crystal  system  method  result
Mg-doped monoclinic ZrO2 (P21/c) with Mg on 3.12% of cation sites and charge-compensating vacancies on 1.56% of O sites  on a (001) polar-phase template at -1% epitaxial strain, in its own energetically favored orientation, one Zr31MgO63 quasirandom configuration  r2SCAN+rVV10  average QTAIM atomic charge of Mg 1.77 e; average QTAIM atomic charge of Zr 2.67 e; average QTAIM atomic charge of O -1.34 e
tetragonal P42/nmc Hf0.5Zr0.5O2 with Mg and W substituting 3.12% and 3.12% of the cations, respectively  zero external stress, random alloy modelled by one Hf15Zr15MgWO64 SQS  r2SCAN+rVV10  average QTAIM atomic charge of Mg 1.77 e; average QTAIM atomic charge of Hf 2.74 e; average QTAIM atomic charge of Zr 2.70 e; average QTAIM atomic charge of W 3.10 e; average QTAIM atomic charge of O -1.35 e